Calculated properties

AuIn (Pm, monoclinic) was studied in r2SCAN, where its mean separation ⟨d⟩ between gold and its 10 closest neighbors equals 2.985 Å.